Formula  Symmetry  System  Method  Result
PdAgN₂  R3̄m, no. 166  -  MACE-MPA-0 (machine-learned potential)  volume 13.2 Å³/atom
CaSiO₂S  P4mm, no. 99  -  SevenNet-l3i5 (machine-learned potential)  elastic constant C44 63.98 GPa; Poisson's ratio (Hill average) 0.233; longitudinal speed of sound in a polycrystal 8.191 km/s; transverse speed of sound in a polycrystal 4.833 km/s; elastic Debye temperature 669.7 K
ErCu₄In  F4̄3m, no. 216  -  PET-OMat-S (machine-learned potential)  volume 15.6 Å³/atom
HfSnPt₂Se₈  P2/m, no. 10  +2.4% strain along the [100] axis, no transverse cell relaxation  LDA  energy relative to the unstrained cell 4.293 meV/atom; uniaxial stress, positive in tension 2.628 GPa